{"formula": "Mg2Fe3P", "sg": "R-3m", "case": "Ru substituting for Fe, 1 in 12", "xc": "HISS", "remark": "not the ground state", "electronic DOS in a window of about ±0.4 eV centered on the Fermi energy [states/eV per atom]": 0.254, "electron spin polarization in an energy window around EF [%]": 8.93, "total magnetic moment per cell [μB]": 30.07, "maximum local spin moment [μB]": 3.031}
{"formula": "SnLiS2", "sg": "No. 166", "case": "neutral Li self-interstitial (Li_i), 28-atom cell", "xc": "DFT-LDA", "remark": "doubtful: the cells may differ in a second way, such as a distortion that only some of them made, so their differences needn't come from the stated change", "electronic DOS in a window of about ±0.4 eV centered on the Fermi energy [states/eV per atom]": 0.190}
{"formula": "ordered Ta0.5Nb0.5C", "sg": "No. 160", "xc": "LAK", "electronic DOS in a window of about ±0.4 eV centered on the Fermi energy [states/eV per atom]": 0.326}
{"formula": "Ti2Ta5C7", "sg": "No. 166", "xc": "DFT (PBEsol)", "electronic DOS in a window of about ±0.4 eV centered on the Fermi energy [states/eV per atom]": 0.298, "polycrystalline shear modulus in the Voigt-Reuss-Hill approximation [GPa]": 217.1, "E_VRH [GPa]": 530.9, "C11 [GPa]": 597.0, "C12 [GPa]": 167.9, "C13 [GPa]": 196.5}
{"formula": "In3S4", "sg": "No. 141", "xc": "DFT (PBEsol)", "electronic DOS in a window of about ±0.4 eV centered on the Fermi energy [states/eV per atom]": 0.323}
{"formula": "La2Cu4AlSn3", "sg": "C222", "case": "Zn substituting for Sn (4-fold site), 1 in 9", "xc": "r²SCAN+SOC", "electronic DOS in a window of about ±0.4 eV centered on the Fermi energy [states/eV per atom]": 0.393}
{"formula": "Ag3PdBa2Sb4", "sg": "No. 115", "case": "neutral Ag self-interstitial (Ag_i), 30-atom cell", "xc": "r2SCAN meta-GGA", "remark": "doubtful", "electronic DOS in a window of about ±0.4 eV centered on the Fermi energy [states/eV per atom]": 0.350}
{"formula": "PtScY", "sg": "No. 157", "case": "Zr dopant on an Y site (Zr_Y), 1 in 9", "xc": "OFR2", "electronic DOS in a window of about ±0.4 eV centered on the Fermi energy [states/eV per atom]": 0.942}
{"formula": "Pd7Cu2", "sg": "P-31m", "xc": "TASK", "electronic DOS in a window of about ±0.4 eV centered on the Fermi energy [states/eV per atom]": 1.219}
{"formula": "ordered Hf0.75Zr0.25S1.25Te0.75", "sg": "No. 156", "case": "Bi dopant on a Te site (Bi_Te) (site 3 of 3), 1 in 12", "xc": "rVV10", "electronic DOS in a window of about ±0.4 eV centered on the Fermi energy [states/eV per atom]": 0.275}
{"formula": "Be4B", "sg": "P4/nmm", "case": "neutral B-on-Be antisite (11-fold site), 40-atom cell", "xc": "HSE06 hybrid DFT", "electronic DOS in a window of about ±0.4 eV centered on the Fermi energy [states/eV per atom]": 0.083}
{"formula": "Ni5PtFe6", "sg": "No. 65", "case": "neutral vacant Fe site (Va_Fe) (next to 4 Fe, 7 Ni and 1 Pt), 36-atom cell", "xc": "r²SCAN+rVV10", "electronic DOS in a window of about ±0.4 eV centered on the Fermi energy [states/eV per atom]": 0.629, "electron spin polarization in an energy window around EF [%]": -56.00, "total magnetic moment per cell [μB]": 61.15, "maximum local spin moment [μB]": 3.168}